{"formula": "Ga₄NP₂As", "sg": "Cm", "case": "-1.5% [001] uniaxial strain", "xc": "DFT-r2SCAN", "largest N–ligand distance in the first coordination shell [Å]": 2.137, "mean transverse normal strain [%]": 0.352}
{"formula": "Au2SnSb2", "sg": "R-3m", "case": "+1.5% biaxial strain in the (0001) plane", "xc": "MACE-MPA-0 (machine-learned potential)", "average volume per atom [Å³/atom]": 25.1}
{"formula": "Hf2MoPb", "sg": "P4/mmm", "xc": "DFT-r2SCAN", "E_form [eV atom⁻¹]": -0.14}
{"formula": "MgBeMn2Te4", "sg": "Cm", "xc": "evGW@r²SCAN", "theoretical energy band gap [eV]": 3.33}
{"formula": "Co₉ZnGa₂", "sg": "P4/mmm", "xc": "PET-OMat-S (machine-learned potential)", "average volume per atom [Å³/atom]": 11.6}
{"formula": "2H-tantalum disulfide", "xc": "MS-PBEl", "DOS within ~0.2 eV of EF [states/eV per atom]": 0.756}
{"formula": "Cu₂SnSe₂Te", "sg": "Imm2", "xc": "DFT-PBEsol", "average volume per atom [Å³/atom]": 24.3}
{"formula": "CoPd₅", "sg": "Cmmm", "case": "under 2.5 GPa", "xc": "LDA (VWN)", "DOS within ~0.2 eV of EF [states/eV per atom]": 1.500, "spin polarization P close to the Fermi level [%]": -52.64, "largest atomic spin magnetic moment [Bohr magnetons]": 2.126}